## the reaction Al(acac)Cl* → Al(acac)* + Cl* on Al/Ru-terminated RuAl(110), acac: acetylacetonate
RPBE//rev-vdW-DF2 results
remark: this method puts whole depositions too far uphill
surface reaction energy ΔE, each adsorbate in its own cell: -0.49 eV